Calculated properties

CuInSeS (P-4) was studied in PET-MAD-S 1.6 (machine-learned potential), where its single-crystal elastic constant C44 equals 33.61 GPa, its VRH Poisson's ratio equals 0.343, its v_L (polycrystal) equals 4.196 km/s, its transverse acoustic velocity v_T in polycrystalline form equals 2.051 km/s and its Debye characteristic temperature from elastic data equals 241.8 K.
Within PET-OMat-S (machine-learned potential), YIrH6 (R-3m) is found to have a single-crystal elastic constant C44 of 23.79 GPa, a VRH Poisson's ratio of 0.288, a v_L (polycrystal) of 4.177 km/s, a transverse acoustic velocity v_T in polycrystalline form of 2.280 km/s and a Debye characteristic temperature from elastic data of 371.9 K.
Within SevenNet-0 (machine-learned potential), Sc4ZnCdGa2 (P4/mmm) is found to have a single-crystal elastic constant C44 of 17.44 GPa, a VRH Poisson's ratio of 0.429, a v_L (polycrystal) of 4.054 km/s, a transverse acoustic velocity v_T in polycrystalline form of 1.425 km/s and a Debye characteristic temperature from elastic data of 178.4 K.
BiOF (R-3m) was studied in SevenNet-0 (machine-learned potential), where its single-crystal elastic constant C44 equals 19.73 GPa, its VRH Poisson's ratio equals 0.295, its v_L (polycrystal) equals 3.240 km/s, its transverse acoustic velocity v_T in polycrystalline form equals 1.746 km/s and its Debye characteristic temperature from elastic data equals 231.1 K.
Within PET-MAD-S 1.6 (machine-learned potential), LaCdPS (R-3m) is found to have a single-crystal elastic constant C44 of 27.16 GPa, a VRH Poisson's ratio of 0.318, a v_L (polycrystal) of 4.186 km/s, a transverse acoustic velocity v_T in polycrystalline form of 2.163 km/s and a Debye characteristic temperature from elastic data of 246.0 K.
Ti2MnF9 (P-3m1) was studied in CHGNet 0.3.0 (machine-learned potential), where its single-crystal elastic constant C44 equals 37.57 GPa, its VRH Poisson's ratio equals 0.373, its v_L (polycrystal) equals 6.181 km/s, its transverse acoustic velocity v_T in polycrystalline form equals 2.781 km/s and its Debye characteristic temperature from elastic data equals 371.0 K.
Within SevenNet-l3i5 (machine-learned potential), Ba3Fe2PbO9 (P-3m1) (remark: not the ground state) is found to have a single-crystal elastic constant C44 of 51.35 GPa, a VRH Poisson's ratio of 0.294, a v_L (polycrystal) of 5.268 km/s, a transverse acoustic velocity v_T in polycrystalline form of 2.845 km/s and a Debye characteristic temperature from elastic data of 390.6 K.
Within r2SCAN+rVV10, Mo2W2S5Te3 (P3m1) is found to have a single-crystal elastic constant C44 of 17.50 GPa and a VRH Poisson's ratio of 0.207.
Within PET-OMAD-S (machine-learned potential), Cs2ZrBr5Cl (I4mm) is found to have a single-crystal elastic constant C44 of 7.31 GPa, a VRH Poisson's ratio of 0.271, a v_L (polycrystal) of 2.093 km/s, a transverse acoustic velocity v_T in polycrystalline form of 1.174 km/s and a Debye characteristic temperature from elastic data of 119.7 K.
Within SevenNet-0 (machine-learned potential), FePt4PdSb (P4/mmm) is found to have a single-crystal elastic constant C44 of 55.53 GPa, a largest normal-mode wavenumber at the simulation cell's Brillouin-zone center of 188.9 cm⁻¹, a VRH Poisson's ratio of 0.361, a v_L (polycrystal) of 3.980 km/s, a transverse acoustic velocity v_T in polycrystalline form of 1.858 km/s and a Debye characteristic temperature from elastic data of 241.5 K.
Within DFT-r2SCAN, FeN (F-43m) (keeping the ZnN lattice) (remark: doubtful) is found to have a single-crystal elastic constant C44 of 65.20 GPa.
TaWNiAl (F-43m) was studied in DFT-r2SCAN, where its single-crystal elastic constant C44 equals 71.88 GPa, its VRH Poisson's ratio equals 0.349, its v_L (polycrystal) equals 4.812 km/s, its transverse acoustic velocity v_T in polycrystalline form equals 2.319 km/s and its Debye characteristic temperature from elastic data equals 315.4 K.
Within MACE-MPA-0+D3(BJ) (machine-learned potential), Mg3Cd2ZnS6 (P3m1) is found to have a single-crystal elastic constant C44 of 14.68 GPa, a VRH Poisson's ratio of 0.369, a v_L (polycrystal) of 4.984 km/s, a transverse acoustic velocity v_T in polycrystalline form of 2.269 km/s and a Debye characteristic temperature from elastic data of 268.4 K.
Within PET-MAD-S 1.6 (machine-learned potential), V8Cd (I4/mmm) is found to have a single-crystal elastic constant C44 of 41.28 GPa, a VRH Poisson's ratio of 0.362, a v_L (polycrystal) of 5.499 km/s, a transverse acoustic velocity v_T in polycrystalline form of 2.557 km/s and a Debye characteristic temperature from elastic data of 353.6 K.
Hg2Cd3S3Te2 (R3m) was studied in DFT-r2SCAN, where its single-crystal elastic constant C44 equals 11.79 GPa, its VRH Poisson's ratio equals 0.368, its v_L (polycrystal) equals 3.322 km/s, its transverse acoustic velocity v_T in polycrystalline form equals 1.518 km/s and its Debye characteristic temperature from elastic data equals 165.2 K.
Fe3Co4Ni3 (P3m1) was studied in MACE-MPA-0 (machine-learned potential), where its single-crystal elastic constant C44 equals 48.27 GPa, its VRH Poisson's ratio equals 0.330, its v_L (polycrystal) equals 5.377 km/s, its transverse acoustic velocity v_T in polycrystalline form equals 2.710 km/s and its Debye characteristic temperature from elastic data equals 403.2 K.
Mn4Pd3Ni (I4/mmm) was studied in MACE-MPA-0 (machine-learned potential) (remark: doubtful: it relaxed to a cell whose proportions differ from the given one's by over 8%), where its single-crystal elastic constant C44 equals 90.66 GPa, its VRH Poisson's ratio equals 0.358, its v_L (polycrystal) equals 5.063 km/s, its transverse acoustic velocity v_T in polycrystalline form equals 2.379 km/s and its Debye characteristic temperature from elastic data equals 326.2 K.
Within PET-OMAD-S (machine-learned potential), B2Al3N4P (I-4m2) is found to have a single-crystal elastic constant C44 of 163.0 GPa, a VRH Poisson's ratio of 0.233, a Vickers hardness predicted by an empirical model of 19.54 GPa, a v_L (polycrystal) of 10.76 km/s, a transverse acoustic velocity v_T in polycrystalline form of 6.350 km/s and a Debye characteristic temperature from elastic data of 978.6 K.
MnRhAu (P4/nmm) was studied in MACE-MPA-0 (machine-learned potential), where its single-crystal elastic constant C44 equals 64.09 GPa, its VRH Poisson's ratio equals 0.353, its v_L (polycrystal) equals 3.969 km/s, its transverse acoustic velocity v_T in polycrystalline form equals 1.890 km/s and its Debye characteristic temperature from elastic data equals 252.1 K.
CaAgTeI (R-3m) was studied in PET-MAD-S 1.6+D3(BJ) (machine-learned potential), where its single-crystal elastic constant C44 equals 7.56 GPa and its VRH Poisson's ratio equals 0.310.
Al6AsN5 (P31m) was studied in SevenNet-l3i5 (machine-learned potential), where its single-crystal elastic constant C44 equals 72.86 GPa, its VRH Poisson's ratio equals 0.290, its v_L (polycrystal) equals 8.772 km/s, its transverse acoustic velocity v_T in polycrystalline form equals 4.766 km/s and its Debye characteristic temperature from elastic data equals 688.2 K.
Within DFT-r2SCAN, Ca3Cu3As2Sb (P-62m) is found to have a single-crystal elastic constant C44 of 55.03 GPa, a VRH Poisson's ratio of 0.236, a v_L (polycrystal) of 4.876 km/s, a transverse acoustic velocity v_T in polycrystalline form of 2.868 km/s and a Debye characteristic temperature from elastic data of 349.6 K.
MgIn2S4 (R-3m) was studied in PET-OMat-S+D3(BJ) (machine-learned potential), where its single-crystal elastic constant C44 equals 10.68 GPa and its VRH Poisson's ratio equals 0.314.
CoAg2Cu (P4/mmm) was studied in SevenNet-0 (machine-learned potential), where its single-crystal elastic constant C44 equals 29.24 GPa, its VRH Poisson's ratio equals 0.378, its v_L (polycrystal) equals 3.757 km/s, its transverse acoustic velocity v_T in polycrystalline form equals 1.665 km/s and its Debye characteristic temperature from elastic data equals 228.2 K.